First-principles data

Q: What does PET-OMat-S+D3(BJ) (machine-learned potential) give for HgZn7Te8 [Pm] (+3% biaxial strain in the (010) plane)?
A: The total energy per atom referenced to zero strain is 13.46 meV/atom and the mean biaxial stress (tension positive) is 2.482 GPa.

Task: estimate the Tersoff (force field) result for Ge1 Si1 [P3m1] (+2% biaxial (10-10) strain at constant perpendicular cell length).
Answer: total energy per atom referenced to zero strain 10.78 meV/atom and mean biaxial stress (tension positive) 3.888 GPa

Task: estimate the PET-OMat-S (machine-learned potential) result for Ge1 O8 Si3 [Immm] ((010) plane strained biaxially by -1.5%).
Answer: total energy per atom referenced to zero strain 8.546 meV/atom and mean biaxial stress (tension positive) -11.19 GPa

Q: What does MACE-MPA-0 (machine-learned potential) give for Na3AgO [Pm-3m] (-0.8% biaxial strain in the (001) plane)?
A: The total energy per atom referenced to zero strain is 0.535 meV/atom and the mean biaxial stress (tension positive) is -0.517 GPa.

Q: What does DFT (LDA) give for Al1 B1 N2 [P-4m2] ((001) plane strained biaxially by -2.4%)?
A: The total energy per atom referenced to zero strain is 15.58 meV/atom and the mean biaxial stress (tension positive) is -13.54 GPa.

Q: What does revPBE+D3(BJ) give for F1 Sb1 Se2 Sr1 [P4/nmm] ((001) plane strained biaxially by +1.2%)?
A: The total energy per atom referenced to zero strain is 2.332 meV/atom and the mean biaxial stress (tension positive) is 1.312 GPa.

Q: What does MACE-MPA-0 (machine-learned potential) give for Nb2AsP [Pc] (-3% biaxial strain in the (001) plane)?
A: The total energy per atom referenced to zero strain is 37.56 meV/atom and the mean biaxial stress (tension positive) is -12.62 GPa.

Task: estimate the PET-OMat-S+D3(BJ) (machine-learned potential) result for Ge4 S1 Se7 [C2] ((010) plane strained biaxially by +1%) (remark: doubtful: it relaxed to a cell whose proportions differ from the given one's by over 8%).
Answer: total energy per atom referenced to zero strain 0.890 meV/atom and mean biaxial stress (tension positive) 0.539 GPa

Task: estimate the PET-OMat-S+D3(BJ) (machine-learned potential) result for WZ GaAs ((0001) plane strained biaxially by -1.2%).
Answer: total energy per atom referenced to zero strain 3.398 meV/atom and mean biaxial stress (tension positive) -1.992 GPa

Q: What does DFT (PBEsol) give for Hg5 Se4 Te1 [I-4m2] (uniaxially strained by +2% along [001], zero transverse strain)?
A: The total energy per atom referenced to zero strain is 2.107 meV/atom and the σ_uniaxial (tensile > 0) is 1.120 GPa.

Q: What does PET-MAD-S 1.6 (machine-learned potential) give for B1 LiCl (uniaxially strained by +2% along [111], zero transverse strain)?
A: The total energy per atom referenced to zero strain is 1.451 meV/atom and the σ_uniaxial (tensile > 0) is 1.359 GPa.

Q: What does MACE-MPA-0 (machine-learned potential) give for Gd1 Na1 S1 Se1 [R3m] ((0001) plane strained biaxially by +3%)?
A: The total energy per atom referenced to zero strain is 12.66 meV/atom and the mean biaxial stress (tension positive) is 2.612 GPa.